## ordered Mg1.5Zn0.5SO in Cmmm, no. 65
SevenNet-0 (machine-learned potential) results
remark: doubtful: the cell and its end members may not have kept one structure
energy of mixing from Mg3ZnO4 and Mg3ZnS4 in the Cmmm structure: 329.1 meV/atom

## InGaNAs in Pmm2
rSCAN results
density of states within about 0.4 eV of the Fermi level: 0.234 states/eV per atom

## Sn3SrBa2O9 in P-3m1, no. 164
r2SCAN results
calculated widest gap near the Fermi level: 1.279 eV
calculated gap between filled and empty levels: 1.279 eV

## BaS in P63/mmc, no. 194, (11-20) face, film thickness 8.7 Å
r2SCAN results
calculated band gap: 2.57 eV
observed: bulk BaS (Fm-3m): band gap = 4.0 eV

## Al6N5P in P3m1, no. 156
PBEsol results
lattice constant a: 3.204 Å
lattice constant c: 15.87 Å

## ZnGeAsP in I212121, no. 24
SCAN results
remark: doubtful: it includes the strain energy of another functional's geometry
formation energy: -0.22 eV per atom

## MnZrO3 in R3c, Fe substituting for Mn, 1 in 8
PBE results
substitution energy: 1.18 eV

## MoW2S8O in Cmmm, no. 65
PBEsol results
mean distance from S to its 2 nearest neighbours: 2.300 Å

## B20 NiSi in P213
revPBE results
density of states within about 0.4 eV of the Fermi level: 0.385 states/eV per atom

## ordered Hf0.5Zr0.5O2 in P-4m2, no. 115, F_O defect (next to 2 Hf), dopant: F, 25%
AM05 results
calculated widest gap near the Fermi level: 3.498 eV
calculated gap between filled and empty levels: 0.000 eV

## ordered W0.75Mo0.25Si2 in Immm, no. 71, (010) face, film thickness 7.9 Å
vdW-DF-cx results
density of states within about 0.2 eV of the Fermi level: 0.616 states/eV per atom

## B3AlP2As2 in Cm, no. 8, (010) face, film thickness 3.4 Å
LDA results
remark: doubtful: it includes the strain energy of another functional's geometry
surface energy: 0.90 J/m²